Calculated properties

Task: estimate the DD-RSH-CAM result for a neutral gold vacancy in K2AuAgO4 (Amm2) (32-atom supercell) (remark: doubtful).
Answer: calculated maximum gap around the Fermi energy 2.108 eV

Q: What does DFT-PBEsol give for substitutional nickel on the aluminum site in Ag7Al (P4/mmm) (1 out of 4) (remark: doubtful)?
A: The substitution energy E_sub is 1.01 eV.

Q: What does DFT-HSE06 give for Nb2Te3 (C2/m)?
A: The calculated Eg is 0.00 eV.

Task: estimate the DFT-HSE06 result for a neutral mercury vacancy (site 2 of 5) in Hg5ZnSeTe5 (P1) (supercell size: 36 atoms, reference: pure elements) (remark: doubtful: it includes the strain energy of another functional's geometry).
Answer: ΔEf 2.13 eV

Task: estimate the HISS result for MgMnBi2S4Br2(010) surface (C2/m) (7.8 Å thick) (remark: not the ground state).
Answer: calculated Eg 3.06 eV

Q: What does HISS give for substitutional silver on the indium site in Y3Rh3In2 (P6_3/mcm) (1 out of 8)?
A: The density of electronic states g(E) within roughly 0.4 eV on either side of the Fermi level is 0.480 states/eV per atom.

Task: estimate the PET-OMat-S (machine-learned potential) result for Ti3CrN4 (R-3m).
Answer: bulk modulus B0 250 GPa

Q: What does DFT-PBEsol give for URuB4(010) surface (Cmmm) (9.3 Å thick)?
A: The surface energy is 3.17 J/m^2.

Task: estimate the DFT-HSE06 result for the (010) surface of Cs2TlSb (P21/m) (4.7 Å film).
Answer: VBM depth below vacuum 3.12 eV

Task: estimate the DFT-r2SCAN result for LaY4 (R-3m).
Answer: density of electronic states g(E) within roughly 0.4 eV on either side of the Fermi level 1.536 states/eV per atom

Task: estimate the DFT (LDA) result for TiW4 (I4/m).
Answer: calculated Eg 0.00 eV

Task: estimate the DFT (LDA) result for LaGa2Si2 (P-3m1).
Answer: density of electronic states g(E) within roughly 0.4 eV on either side of the Fermi level 0.386 states/eV per atom

Task: estimate the DFT-r2SCAN result for a neutral aluminum vacancy (next to 13 Cu and 1 Ru) in RuCu8Al3 (P3m1) (48-atom supercell).
Answer: density of electronic states g(E) within roughly 0.4 eV on either side of the Fermi level 0.335 states/eV per atom

Q: What does MGGAC give for substitutional nitrogen on the oxygen site (site 2 of 6) in MoW2O8 (Amm2) (doped with 12.5% nitrogen)?
A: The density of electronic states g(E) within roughly 0.4 eV on either side of the Fermi level is 0.128 states/eV per atom.

Task: estimate the DFT-PBEsol result for Sr2Pt2InSn3 (Cm).
Answer: lowest zone-center optical phonon frequency (negative if imaginary) 59.92 1/cm

Q: What does DFT-r2SCAN give for MgCd3STe3(11-20) surface (P3m1) (6.7 Å thick)?
A: The electron affinity χ is 3.36 eV.